First-principles data

Task: estimate the r2SCAN result for diffusion of the pair of substitutional Ti and a vacancy on Ni sites along the Σ5 (210)[001] symmetric tilt grain boundary in CsCl-type NiAl (remark: not checked against measurements; the defect's lowest form includes an antisite, and might come apart; a path might leave an antisite behind; a lower path may exist).
Answer: migration barrier (along [001]) 2.28 eV, migration barrier (along [1-20]) 3.10 eV, migration barrier in the easiest direction minus the bulk's -0.59 eV and migration barrier in the easiest direction minus the bulk's, plus the segregation energy -2.05 eV

Q: What does r2SCAN give for a Zn atom (bonded to 4 O; 1.91 Å from the defect) at an O vacancy (charge 0; the missing O was bonded to 2 In and 2 Zn; nearest metals Zn at 1.4 Å, In at 1.8 Å, Zn at 1.9 Å, In at 2.5 Å and In at 3.5 Å) in amorphous In-Ga-Zn oxide (In:Ga:Zn = 2:1:3) (remark: such values missed their lab check; a learned potential made the glass)?
A: The quadrupole coupling C_Q of ⁶⁷Zn is -6.0 MHz and the field-gradient asymmetry η is 0.62.

Q: What does ωB97M-V/SMD//B3LYP-D4 give for the cleavage of the Si-O bond of SiH(SiH₃)₂-OH, a cluster model of silicon, by H₂O in aqueous solution (in neat water with 3 additional explicit waters, associative route) (remark: this method missed its lab check)?
A: The electronic energy of the product complex relative to the separated reactants is -33.3 kJ/mol.

Task: estimate the rev-vdW-DF2 result for the reaction Al(CH3CH(CH2)CH3)* + H* → Al* + CH3CH(CH3)CH3* on Al/Cu-terminated θ-CuAl2(101).
Answer: Al-C distance in the transition state (breaking bond) 2.19 Å, C-H distance in the transition state (forming bond) 1.56 Å, magnitude of the transition state's imaginary frequency (rigid slab) 1301 cm-1, net Bader charge on the adsorbate in the transition state 0.08 e and zero-point correction to the forward barrier -0.04 eV

Q: What does optB88-vdW//rev-vdW-DF2 give for the reaction Ir(CH2CHCHCH2)Cp(g) + 2/3 O2(g) → Ir(s) + CpH(g) + 5/6 CH2CHCHCH2(g) + 2/3 CO2(g) (remark: this method missed its lab check, putting depositions too far uphill)?
A: The electronic reaction energy is -3.44 eV, the reaction free energy with each gas at 1 bar (200 °C) is -4.19 eV, the reaction free energy with each gas at 1 bar (300 °C) is -4.34 eV and the reaction free energy with each gas at 1 bar (400 °C) is -4.49 eV.

Q: What does r2SCAN-D4//ωB97X-D3(BJ) give for the ligand redistribution SnH₃Cl(g) + AlH₃(g) → SnH₄(g) + AlH₂Cl(g) (remark: not checked against measurements)?
A: The reaction enthalpy at 298 K is -82.5 kJ/mol.

Q: What does DD-PBE0 on HSE06 geometries give for Sb on C's site in C (Fd-3m) (charge 0, spin 1/2, about C3v symmetry, nucleus: C with 4 C at 1.54 Å, 4.65 Å from the atom with the most spin, mean of 3 alike) (remark: the cell is far too small for this state)?
A: The isotropic ¹³C hyperfine coupling a is 35.7 MHz, the axial ¹³C hyperfine coupling b (A∥ = a + 2b) is 0.19 MHz and the net spin on the atom (in its Voronoi cell) is 0.006 electrons.

Task: estimate the ωB97X-D3(BJ) result for the TS of the protolysis Pt(CH₃)₂(CO)₂(g) + N₂H₄(g) → Pt(NH₂NH)(CH₃)(CO)₂(g) + CH₄(g) (reaction path with 2S+1 = 1).
Answer: Pt-C distance (breaking bond) 2.60 Å, Pt-C Mayer bond order (breaking bond) 0.40, H-N distance (breaking bond) 1.22 Å, H-N Mayer bond order (breaking bond) 0.45, Pt-N distance (forming bond) 2.15 Å and Pt-N Mayer bond order (forming bond) 0.45

Q: What does rev-vdW-DF2 give for CH3CH2O adsorbed on Rh(111) precovered with 1.9 (Cp) per nm² (1.57 nm² cell)?
A: The shortest bond from adsorbate O to surface Rh is 2.15 Å, the longest C-H bond length within the adsorbate is 1.11 Å, the C-C bond length within the adsorbate is 1.52 Å and the C-O bond length within the adsorbate is 1.43 Å.

Task: estimate the r2SCAN+rVV10 result for a free-standing (110) slab of nonpolar orthorhombic (Pbcn) Hf₀.₅Zr₀.₅O₂ with 4 cation layers (indexed with a = 5.0 Å, b = 5.7 Å, c = 5.2 Å, alternating Hf/Zr layers, coverage of 3 H₂O per 39 Å² surface cell on each side) (remark: not checked against measurements; it may have no barrier to the lower form; some molecules are loosely bound and turn easily; sensitive to the arrangement of H; only metastable).
Answer: mean bond length in cation layer 1 (counted from the face with the higher vacuum level) 2.086 Å, mean bond length in cation layer 2 (counted from the face with the higher vacuum level) 2.090 Å, mean bond length in cation layer 3 (counted from the face with the higher vacuum level) 2.092 Å and mean bond length in cation layer 4 (counted from the face with the higher vacuum level) 2.106 Å

Task: estimate the r2SCAN+rVV10 result for a gain peak (mostly the antisymmetric deformation of CH3 bonded to Si; the higher in wavenumber of 2 such) in the infrared difference spectrum (after less before, reacting groups only, field normal to the surface, 20 cm-1 line width) of the step SiMe3Cl → SiMe3* + Cl* on pristine TiN(100) (1.2 nm² per periodic cell) (remark: such values missed their lab check in r2SCAN+rVV10; the product may have lower forms).
Answer: harmonic wavenumber 1466 cm-1

Q: What does r2SCAN+rVV10 give for 4H-SiC(112̄0), originally bare, with an adsorbed HF density of 11.2 nm⁻² (1.07 nm² slab cell) (remark: a rebuilt layer, which a real surface needn't reach)?
A: The mean Bader charge before the modification (lifted surface Si bonded to 2 F of the added atoms) is 2.74 e, the mean Bader charge after the modification (lifted surface Si bonded to 2 F of the added atoms) is 3.17 e, the mean length of the intact back bonds to C before the modification (lifted surface Si bonded to 2 F of the added atoms) is 1.762 Å and the mean length of the intact back bonds to C after the modification (lifted surface Si bonded to 2 F of the added atoms) is 1.854 Å.

Task: estimate the r2SCAN+rVV10 on rev-vdW-DF2 geometries result for an ordered monolayer of the alkyne C8H6 (R-C≡CH → RCC* + ½ H2, R = phenyl) on bare Ni(111) surface (molecules packed at 3.85 per nm², 2 to a cell) (remark: this kind of calculation missed its lab check; such changes were mostly too negative).
Answer: change in work function on coating -1.13 eV

Task: estimate the rev-vdW-DF2 result for CH3 adsorbed on Al-terminated RuAl(100) precovered with 6.5 CH3 per nm² (slab cell with a surface area of 1.07 nm²) (remark: this method missed its lab check on clean surfaces; the layer rearranges into a higher form than its reference, and a lower one may exist).
Answer: adsorption energy (negative if bound) -1.85 eV and change in adsorption energy from the clean surface (positive if weaker) 0.50 eV

Task: estimate the rev-vdW-DF2//r2SCAN+rVV10 result for the ligand transfer F* + Al(C2H5)3 → C2H5* + AlF(C2H5)2, which hands C2H5 to a top Zr atom (originally bonded to 5 F and 3 O) on ZrO₂(1̄11) (monoclinic, fluorinated surface, 18.0 F/nm²) (1.33 nm² slab cell) (remark: not checked against measurements; the starting site has a lower form; the surface is metastable, as it has a lower form).
Answer: adsorption energy before reaction (negative if bound) -0.74 eV, reaction energy (from the separated reactants to the separated products) 0.09 eV, reaction energy (from the separated reactants to the adsorbed products, before desorption) -1.20 eV and desorption energy of the gaseous product 1.30 eV

Q: What does HSE06 give for a barium substitutional on hafnium paired with a sulfur substitutional on oxygen (Ba_{Hf}–S_{O}) in monoclinic hafnium oxide (P2₁/c) (ground-state structure at each charge state q) (remark: not checked against measurements)?
A: The lowest principal value of the elastic dipole (positive if it expands the crystal) (charge 0) is 15.6 eV, the middle principal value of the elastic dipole (positive if it expands the crystal) (charge 0) is 31.5 eV and the highest principal value of the elastic dipole (positive if it expands the crystal) (charge 0) is 41.3 eV.